First-principles data

Ge(111), with one H on each top Ge atom, after adsorbing 1.6 HCl per nm², 1.25 nm² cell
functional: r2SCAN+rVV10
remark: a rebuilt layer, which a real surface needn't reach; from a provisional projection
mean ICOHP per H–Cl bond, added H with 1 Cl neighbours: -7.66 eV
⟨ICOBI⟩(H–Cl), added H, CN_Cl = 1: 0.87